formula & symmetry & case & functional & remark & N↑ − N↓ in the atom's Voronoi cell [electrons] \\
\hline
3C-SiC & - & chromium substituting for silicon (CrSi), 3C polytype, charge 0, spin 1, about Td symmetry, nucleus: Si with 4 C at 1.88 to 1.89 Å, 3.09 Å from the atom with the most spin, mean of 12 alike & r2SCAN on HSE06 geometries & - & 0.011 \\
monoclinic HfO2 & P2_1/c, no. 14 & calcium substituting for hafnium (CaHf), charge -1, spin 1/2, about C1 symmetry, nucleus: Hf with 7 O at 2.04 to 2.20 Å, 2.09 Å from the atom with the most spin & DD-PBE0 on HSE06 geometries & this charge is never the stable one & -0.016 \\